gas-phase dissociative electron attachment e⁻ + AsMe3 → AsMe2 + CH3⁻ by r2SCAN-D4//ωB97X-D3(BJ) (remark: not checked against measurements) => thermochemical threshold at 0 K 2.64 eV
gas-phase dissociative electron attachment e⁻ + GaMe2Cl → GaMeCl⁻ + CH3 by ωB97M-V//ωB97X-D3(BJ) (remark: not checked against measurements) => thermochemical threshold at 0 K 1.29 eV
gas-phase ion-pair formation e⁻ + GeH3(OMe) → GeH2(OMe)⁺ + H⁻ + e⁻ by r2SCAN-D4//ωB97X-D3(BJ) (remark: not checked against measurements) => thermochemical threshold at 0 K 10.08 eV
gas-phase ion-pair formation e⁻ + AlCl2(dmae) → AlCl(dmae)⁺ + Cl⁻ + e⁻, dmae: 2-dimethylaminoethoxo by ωB97M-V//ωB97X-D3(BJ) (remark: not checked against measurements) => thermochemical threshold at 0 K 7.40 eV
gas-phase dissociative ionization e⁻ + CoCp(CO)2 → Co(CO)2⁺ + Cp + 2 e⁻ by CCSD(T)//ωB97X-D3(BJ) (remark: not checked against measurements; a large triples correction) => thermochemical threshold at 0 K 11.32 eV
process SiHFCl2(g) + e⁻ → SiHFCl(g) + Cl⁺(g) + 2e⁻ by CCSD(T)//ωB97X-D3(BJ) (remark: not checked against measurements) => thermochemical threshold at 0 K 17.78 eV
gas-phase DEA channel HfF(NH2) + e⁻ → HfF + NH2⁻ by r2SCAN-D4//ωB97X-D3(BJ) (remark: not checked against measurements; the spin-orbit correction may lower a closed shell slightly too much) => thermochemical threshold at 0 K 3.84 eV
gas-phase dissociative electron attachment e⁻ + ZrCl3(NHMe) → ZrCl2(NHMe) + Cl⁻ by ωB97M-V//ωB97X-D3(BJ) (remark: not checked against measurements) => thermochemical threshold at 0 K 1.40 eV
gas-phase dissociative ionization e⁻ + HfCl3(NHtBu) → HfCl3 + NHtBu⁺ (rearranged) + 2 e⁻ by r2SCAN-D4//ωB97X-D3(BJ) (remark: not checked against measurements) => thermochemical threshold at 0 K 9.40 eV
the gas-phase ion-pair formation e⁻ + SiH2(NMe2)2 → SiH2(NMe2)⁺ + NMe2⁻ + e⁻ by r2SCAN-D4//ωB97X-D3(BJ) (remark: not checked against measurements) => thermochemical threshold at 0 K 9.60 eV
GeFCl + H⁻ channel of DEA to gaseous GeHFCl by ωB97M-V//ωB97X-D3(BJ) (remark: not checked against measurements) => thermochemical threshold at 0 K 0.33 eV
gas-phase EI fragmentation pathway GeCl(OH)3 + e⁻ → [GeCl(OH)2]⁺ + OH + 2e⁻ by PBE0-D3(BJ)//ωB97X-D3(BJ) (remark: not checked against measurements) => thermochemical threshold at 0 K 12.19 eV
gas-phase dissociative ionization e⁻ + AlMe2(OH) → AlMe2 + OH⁺ + 2 e⁻ by B2GP-PLYP-D3(BJ)//ωB97X-D3(BJ) (remark: not checked against measurements) => thermochemical threshold at 0 K 18.52 eV
gas-phase dissociative electron attachment e⁻ + BH(NHMe)2 → B(NHMe)2⁻ + H by B2GP-PLYP-D3(BJ)//ωB97X-D3(BJ) (remark: not checked against measurements) => thermochemical threshold at 0 K 4.45 eV
gas-phase dissociative electron attachment e⁻ + WCp(NO) → WCp⁻ + NO by r2SCAN-D4//ωB97X-D3(BJ) (remark: not checked against measurements; a ground state's spin is unsure) => thermochemical threshold at 0 K 3.49 eV
gas-phase dissociative electron attachment e⁻ + Cu(NMe2) → Cu⁻ + NMe2 by r2SCAN-D4//ωB97X-D3(BJ) (remark: not checked against measurements) => thermochemical threshold at 0 K 0.65 eV
gas-phase EI fragmentation pathway TiCl(OH)3 + e⁻ → [TiCl(OH)2]⁺ + OH + 2e⁻ by CCSD(T)//ωB97X-D3(BJ) (remark: not checked against measurements; some of this molecule's thresholds have a large triples correction) => thermochemical threshold at 0 K 12.47 eV
electron ionization of gaseous SiH2(OH) with neutral loss of SiH2 to leave OH⁺ and 2 free electrons by CCSD(T)//ωB97X-D3(BJ) (remark: not checked against measurements) => thermochemical threshold at 0 K 17.15 eV
SeCl⁻ formation from gaseous Se(SiH3)Cl by electron-induced dipolar dissociation with loss of SiH3⁺ by ωB97M-V//ωB97X-D3(BJ) (remark: not checked against measurements) => thermochemical threshold at 0 K 8.58 eV
gas-phase dissociative ionization e⁻ + GeCl2(py) → GeCl(py) + Cl⁺ + 2 e⁻, py: pyridine by PBE0-D3(BJ)//ωB97X-D3(BJ) (remark: not checked against measurements) => thermochemical threshold at 0 K 16.92 eV
dissociative electron capture by gaseous OsOCl3 to give OsOCl2⁻ and atomic chlorine by B2GP-PLYP-D3(BJ)//ωB97X-D3(BJ) (remark: not checked against measurements) => thermochemical threshold at 0 K 0.27 eV
dissociative electron capture by gaseous CrOF2 to give CrF2⁻ and atomic oxygen by PBE0-D3(BJ)//ωB97X-D3(BJ) (remark: not checked against measurements) => thermochemical threshold at 0 K 2.97 eV
gas-phase dissociative ionization e⁻ + Fe(CO)4(CNMe) → Fe(CO)4 + CNMe⁺ + 2 e⁻, CNMe: methyl isocyanide by r2SCAN-D4//ωB97X-D3(BJ) (remark: the double hybrid and the other functionals disagree; a ground state's spin is unsure) => thermochemical threshold at 0 K 13.13 eV
gas-phase dissociative ionization e⁻ + Zn(CH2SiMe3)Cl → ZnCl⁺ + CH2SiMe3 + 2 e⁻ by r2SCAN-D4//ωB97X-D3(BJ) (remark: not checked against measurements) => thermochemical threshold at 0 K 12.19 eV
gas-phase dissociative electron attachment e⁻ + Si(CH2Ph)Cl3 → SiCl3 + CH2Ph⁻ by PBE0-D3(BJ)//ωB97X-D3(BJ) (remark: not checked against measurements) => thermochemical threshold at 0 K 2.49 eV
dissociative electron capture by gaseous AsOCl to give AsCl⁻ and atomic oxygen by CCSD(T)//ωB97X-D3(BJ) (remark: not checked against measurements) => thermochemical threshold at 0 K 3.95 eV
SiF(NiPr2)⁺ formation from gas-phase SiF2(NiPr2) (e⁻ + SiF2(NiPr2) → SiF(NiPr2)⁺ + F + 2e⁻) by ωB97M-V//ωB97X-D3(BJ) (remark: not checked against measurements) => thermochemical threshold at 0 K 12.64 eV
gas-phase dissociative electron attachment e⁻ + Ge(OEt) → Ge⁻ + OEt by r2SCAN-D4//ωB97X-D3(BJ) (remark: not checked against measurements; a structure keeps a stray imaginary mode) => thermochemical threshold at 0 K 2.15 eV
gas-phase dissociative ionization e⁻ + SnMeBr2 → SnMeBr⁺ + Br + 2 e⁻ by r2SCAN-D4//ωB97X-D3(BJ) (remark: not checked against measurements) => thermochemical threshold at 0 K 10.49 eV
gas-phase dissociative electron attachment e⁻ + SbMe2(SMe) → SbMe2⁻ + SMe by ωB97M-V//ωB97X-D3(BJ) (remark: not checked against measurements) => thermochemical threshold at 0 K 1.67 eV
gas-phase dissociative electron attachment e⁻ + Hf(NEt2)2 → Hf(NEt2) + NEt2⁻ by PBE0-D3(BJ)//ωB97X-D3(BJ) (remark: not checked against measurements) => thermochemical threshold at 0 K 3.05 eV
the gas-phase ion-pair formation e⁻ + SnMe3(OCH2CF3) → SnMe3⁺ + OCH2CF3⁻ + e⁻ by r2SCAN-D4//ωB97X-D3(BJ) (remark: not checked against measurements) => thermochemical threshold at 0 K 7.56 eV